HSE06 predicts that ordered AlP$_{0.5}$As$_{0.5}$ in P$\bar{4}$m2 (under +3% shear between [001] and [110]) has a calculated band gap E$_{g}$ of 2.11 eV.
HSEsol gives Y$_{2}$ScInN$_{4}$ in Cm a calculated band gap E$_{g}$ of 1.93 eV.
WC predicts that Y$_{3}$CF$_{5}$ in P$\bar{6}$2m has a calculated band gap E$_{g}$ of 1.20 eV.
GW (G0W0 from PBE) predicts that ordered Sc$_{0.5}$In$_{0.5}$N in P4/mmm (uniaxial strain ε = -0.5% along [001]) has a calculated band gap E$_{g}$ of 1.41 eV.